DFT results

When clean and atomically smooth fcc Ir(322) surface (primitive surface cell) is calculated with r2SCAN + Boltzmann transport (remark: this method missed its lab check), the diffuseness 1 - p of electron scattering (share of drift momentum lost, 0 if specular) is 0.753, the added resistivity times thickness per surface of a thick film (averaged over current directions) is 4.73 μΩ cm nm, the added resistivity times thickness per surface of a thick film (current along [01-1]) is 3.76 μΩ cm nm, the added resistivity times thickness per surface of a thick film (current along [4-3-3]) is 5.70 μΩ cm nm, the diffuseness 1 - p of electron scattering (share of drift momentum lost, 0 if specular) (before relaxation) is 0.737 and the added resistivity times thickness per surface of a thick film (if it were fully diffuse) is 6.28 μΩ cm nm.